Computed values

## LaNiCuGa (R3m), (11-20) surface, 8.4 Å film
DFT-HSE06 results
remark: doubtful: it includes the strain energy of another functional's geometry
E_surf: 1.22 J/m^2

## BaCaAu2 (Fm-3m), (110) surface, 5.3 Å film
PET-MAD-S 1.6 (machine-learned potential) results
E_surf: 0.43 J/m^2

## Cr2 Fe1 Se4 (C2/m), (110) surface plane, t_film = 17.0 Å
DFT-PBEsol results
E_surf: 0.84 J/m^2

## Pb1 Se2 Sn1 (P4/nmm), (100) surface plane, t_film = 8.5 Å
mBEEF results
remark: doubtful: it includes the strain energy of another functional's geometry
E_surf: 0.15 J/m^2

## Ge1 Ni3 Si2 Ti3 (P-62m), (10-10) surface plane, t_film = 15.8 Å
DFT-PBEsol results
E_surf: 2.91 J/m^2

## Be1 F3 Rb1 (P2_12_12_1), (001) surface plane, t_film = 6.3 Å
DFT-HSE06 results
E_surf: 0.14 J/m^2

## Ta2CoAl3 (P63/mmc), (10-10) surface, 13.2 Å film
DFT-r2SCAN results
E_surf: 2.22 J/m^2

## Ca1 Sn2 Zn2 (I4/mmm), (100) surface plane, t_film = 6.7 Å
DFT-PBEsol results
E_surf: 0.64 J/m^2

## As1 Ca2 H1 (P4/nmm), (100) surface plane, t_film = 6.5 Å
DFT-r2SCAN results
E_surf: 0.72 J/m^2

## Ag7 Cu2 (R-3), (0001) surface plane, t_film = 13.6 Å
HISS results
remark: doubtful: it includes the strain energy of another functional's geometry
E_surf: 0.79 J/m^2

## Co3 Rh1 Ru3 (R3m), (11-20) surface plane, t_film = 3.9 Å
DFT-PBEsol results
E_surf: 2.97 J/m^2

## Al2 Au8 Y1 (C2/m), (110) surface plane, t_film = 8.1 Å
DFT-r2SCAN results
E_surf: 0.94 J/m^2

## Ir3 Sc2 Y1 (P4/mmm), (101) surface plane, t_film = 12.3 Å
DFT-PBEsol results
E_surf: 2.21 J/m^2

## beta-RhBi2, (110) surface plane, t_film = 9.7 Å
DFT-r2SCAN results
E_surf: 0.49 J/m^2

## In1 Ir1 Nb1 (P-62m), (10-10) surface plane, t_film = 20.0 Å
DFT-r2SCAN results
E_surf: 2.05 J/m^2

## Cu1 Mg1 P1 (P6_3mc), (11-20) surface plane, t_film = 7.9 Å
DFT-HSE06 results
E_surf: 0.78 J/m^2

## Hf5MoRu4 (P4/mmm), (101) surface, 6.3 Å film
DFT-PBEsol results
E_surf: 2.98 J/m^2

## C2 Hf4 N3 Nb1 (I4mm), (110) surface plane, t_film = 4.5 Å
DFT-HSE06 results
remark: doubtful: it includes the strain energy of another functional's geometry
E_surf: 1.74 J/m^2

## Al2 V5 (C2/m), (001) surface plane, t_film = 6.6 Å
DFT-PBEsol results
E_surf: 2.66 J/m^2

## FeIr5 (Cm), (010) surface, 5.4 Å film
DFT (LDA) results
remark: doubtful: it includes the strain energy of another functional's geometry
E_surf: 4.00 J/m^2

## Cd5 Hg1 O6 (C2/m), (010) surface plane, t_film = 5.0 Å
DFT-HSE06 results
remark: doubtful: it includes the strain energy of another functional's geometry
E_surf: 1.48 J/m^2

## Ag1 Ba1 F6 (R-3m), (11-20) surface plane, t_film = 11.3 Å
DFT-r2SCAN results
E_surf: 0.20 J/m^2

## Lu1 O6 Sc1 Y2 (P2_1/c), (010) surface plane, t_film = 10.9 Å
DFT-HSE06 results
E_surf: 1.40 J/m^2

## Ba1 S1 Se2 (P-42_1m), (100) surface plane, t_film = 14.1 Å
DFT-HSE06 results
E_surf: 0.32 J/m^2

## Ag1 S4 Sr1 Ta1 (P2_1/m), (100) surface plane, t_film = 11.8 Å
r2SCAN+D3(BJ)-ATM+SOC results
E_surf: 0.64 J/m^2

## Y2ZnIn (Fm-3m), (110) surface, 10.3 Å film
MACE-MPA-0 (machine-learned potential) results
E_surf: 0.95 J/m^2

## Pt2NiZn (I4/mmm), (100) surface, 9.7 Å film
DFT-r2SCAN results
E_surf: 1.98 J/m^2

## Ti2TaMo2 (R-3m), (0001) surface, 13.9 Å film
DFT (LDA) results
E_surf: 2.61 J/m^2

## Br3 Cs1 Zn1 (C2/m), (001) surface plane, t_film = 17.4 Å
GAM results
remark: doubtful: it includes the strain energy of another functional's geometry
E_surf: 0.08 J/m^2

## Sr3PdP4 (Immm), (100) surface, 11.5 Å film
r2SCAN+SOC results
remark: doubtful: it includes the strain energy of another functional's geometry
E_surf: 1.05 J/m^2

## N4 Sc4 Zr1 (I4/m), (001) surface plane, t_film = 8.9 Å
DFT-r2SCAN results
E_surf: 1.36 J/m^2

## Ba1 Ge2 Ni1 Sn1 (I4mm), (100) surface plane, t_film = 4.6 Å
DFT-r2SCAN results
E_surf: 0.68 J/m^2